Q: What does r²SCAN+rVV10 give for a-Zn-Si-W-O (cation ratio Zn:Si:W = 51:30:19) (remark: a learned potential made the glass)?
A: The mass density (ρ) is 4.77 g cm⁻³.